DFT-PBEsol predicts that PtCu3 intermetallic (C2/m) ((100)-plane biaxial strain: -2.25%) has an average volume per atom of 12.1 Å3/atom.

MACE-MPA-0 (machine-learned potential) gives NiCoIn (P63/mmc) (at 12 GPa) an average volume per atom of 13.1 Å3/atom.

BLYP predicts that In2PSb (R-3m) has an average volume per atom of 27.3 Å3/atom.

PET-OMAD-S+D3(BJ) (machine-learned potential) predicts that SnGeSiN4 (Pm) has an average volume per atom of 12.7 Å3/atom.